DFT results

| Formula | Space group | Case | Method | Remark | Result |
|---|---|---|---|---|---|
| ThRu₂Ge₂ | No. 139 | neutral Th monovacancy, relative to the pure elements, supercell of 25 atoms | r2SCAN | - | ΔEf 5.0 eV |
| NiZnSn₂ (101̄0) | No. 164 | thickness t = 10.8 Å | PBEsol | - | E_vac − EF 4.4 eV |
| TiNbO₄ (1 0 0) | No. 65 | thickness t = 6.6 Å | r2SCAN | - | mean density of states in a window of roughly ±0.2 eV centred on EF 0.401 states/eV per atom |
| Pb₅SSe₂Te₂ (112̄0) | No. 160 | thickness t = 4.4 Å | vdW-DF-C09 | doubtful: it includes the strain energy of another functional's geometry | surface formation energy 0.4 J m-2 |
| MnBi₂Se₂Te₂ | No. 166 | - | PBE+D3(BJ) | - | cell parameter a 4.177 Å; cell length c 38.87 Å; crystal density 7.517 g/cm³; mean nearest-neighbour distance 2.859 Å; average spacing between adjacent layers 12.96 Å |
| Pb₄SnS₄Se (1 0 0) | No. 107 | thickness t = 8.5 Å | PBEsol | - | E_vac − E_CBM 3.5 eV |
| CuPt-ordered InGaSb₂ (112̄0) | - | thickness t = 11.4 Å | HSE06 | - | E_vac − E_CBM 3.9 eV |
| B3N2As | Imm2 | (100) surface, 8.6 Å film | BLYP | doubtful: it includes the strain energy of another functional's geometry | surface formation energy -0.3 J m-2 |